Computed values

Calculations on HgRh2S4 [Fd-3m] with r²SCAN yield an enthalpy of formation of -0.54 eV per atom.

Calculations on Mg3BiSb [P3m1] with HSE yield a calculated bandgap of 0.42 eV.

With r²SCAN, we obtain for the (11-1) surface of Mg7CdZn16S24 [Pm] a specific surface energy of 0.52 J m⁻².

With r²SCAN, we obtain for LaRhHg2 [Cmcm] a total magnetic moment per atom of 0.00 μB/atom.

Calculations on PrRh2Si2 [I4/mmm] with r²SCAN yield a ρ_calc of 7.79 g/cm3, a decomposition energy ΔEd (compound minus competing phases) of -85 meV per atom and a total DOS at the Fermi energy of 0.51 per eV per atom.

Calculations on the (10-10) surface of Zr5ZnSb3 [P6_3/mcm] with r²SCAN yield a non-dissociative NH3 adsorption energy with the r2SCAN functional of -1.03 eV.

With HSE, we obtain for Hg2CdTeSe2 [Imm2] a calculated bandgap of 0.28 eV.

With r²SCAN+rVV10, we obtain for Ca6Si2O [P2_1/c] a bulk modulus of 38 GPa.

Calculations on Pb2WO5 [C2/m] with r²SCAN+rVV10 yield a ρ_calc of 8.26 g/cm3, a decomposition energy ΔEd (compound minus competing phases) of 17 meV per atom and a cohesive energy of 5.46 eV per atom.

Calculations on ZrRhAs [F-43m] with r²SCAN yield an enthalpy of formation of -1.16 eV per atom.

With r²SCAN, we obtain for Cu2MgSiTe4 [I-42m] (remark: no self-trapped carrier was found) an EST (hole) of 0.00 eV.

With r²SCAN, from the Fermi surface, we obtain for Fe2Co3Ge [P-3m1] a ⟨ωp⟩ of 5.26 eV.